Computed values

ωB97M-V//ωB97X-D3(BJ) run on gaseous SiPh⁻, anion of: phenylsilicon finished: ground-state spin multiplicity = 3
ωB97M-V//ωB97X-D3(BJ) run on gaseous Mo(PhEt)(CO)3⁻, anion of: tricarbonyl(ethylbenzene)molybdenum finished: ground-state spin multiplicity = 2
ωB97M-V//ωB97X-D3(BJ) run on gaseous InMe(SiMe3)⁻, anion of: methyl(trimethylsilyl)indium finished: ground-state spin multiplicity = 1
ωB97M-V//ωB97X-D3(BJ) run on gaseous Mo(CO)2(PH3), name: dicarbonyl(phosphine)molybdenum finished: ground-state spin multiplicity = 1
ωB97M-V//ωB97X-D3(BJ) run on gaseous FeCp(OH)⁻, anion of: (cyclopentadienyl)(hydroxo)iron finished: ground-state spin multiplicity = 4
ωB97M-V//ωB97X-D3(BJ) run on gaseous MoCl4(OEt)⁺, cation of: tetrachloro(ethoxo)molybdenum (remark: the ion is at best metastable) finished: ground-state spin multiplicity = 1
ωB97M-V//ωB97X-D3(BJ) run on gaseous AlH(NHtBu)⁻, anion of: (tert-butylamido)hydridoaluminium finished: ground-state spin multiplicity = 1
ωB97M-V//PBE0-D3(BJ) run on gaseous CrF2 finished: ground-state spin multiplicity = 5
ωB97M-V//ωB97X-D3(BJ) run on gaseous TiMe⁻, anion of: methyltitanium finished: ground-state spin multiplicity = 3
ωB97M-V//ωB97X-D3(BJ) run on gaseous MoBr4⁺, cation of: molybdenum tetrabromide finished: ground-state spin multiplicity = 2
ωB97M-V//PBE0-D3(BJ) run on gaseous Ir(acac)(cod), acac: acetylacetonato, cod: 1,5-cyclooctadiene finished: ground-state spin multiplicity = 1
ωB97M-V//PBE0-D3(BJ) run on gaseous Ag(nacnac), nacnac: N,N'-dimethyl-2,4-pentanediiminato finished: ground-state spin multiplicity = 1
ωB97M-V//ωB97X-D3(BJ) run on gaseous VCp2⁺, cation of: bis(cyclopentadienyl)vanadium finished: ground-state spin multiplicity = 3
ωB97M-V//ωB97X-D3(BJ) run on gaseous RhF(OH), name: fluoro(hydroxo)rhodium finished: ground-state spin multiplicity = 4
ωB97M-V//ωB97X-D3(BJ) run on gaseous WH2⁻, anion of: tungsten dihydride finished: ground-state spin multiplicity = 6
ωB97M-V//ωB97X-D3(BJ) run on gaseous Ru(C6H6)2, name: bis(benzene)ruthenium finished: ground-state spin multiplicity = 1
ωB97M-V//ωB97X-D3(BJ) run on gaseous IrO2F⁺, cation of: fluorodioxoiridium finished: ground-state spin multiplicity = 2
ωB97M-V//ωB97X-D3(BJ) run on gaseous Al(EtCp), name: (ethylcyclopentadienyl)aluminium finished: ground-state spin multiplicity = 1
ωB97M-V//ωB97X-D3(BJ) run on gaseous RuH2(PF3)2⁺, rearranged, cation of: dihydridobis(trifluorophosphine)ruthenium finished: ground-state spin multiplicity = 2
ωB97M-V//ωB97X-D3(BJ) run on gaseous SiClI2⁺, cation of: chlorodiiodosilyl radical finished: ground-state spin multiplicity = 1
ωB97M-V//PBE0-D3(BJ) run on gaseous MnCp(CO)3 finished: ground-state spin multiplicity = 1
ωB97M-V//PBE0-D3(BJ) run on gaseous Cu(hfac)2(py), hfac: hexafluoroacetylacetonato, py: pyridine finished: ground-state spin multiplicity = 2
ωB97M-V//ωB97X-D3(BJ) run on gaseous Ru(OH)3⁻, anion of: trihydroxoruthenium (remark: a ground state's spin is unsure) finished: ground-state spin multiplicity = 1
ωB97M-V//PBE0-D3(BJ) run on gaseous NiCl2(OH2) finished: ground-state spin multiplicity = 3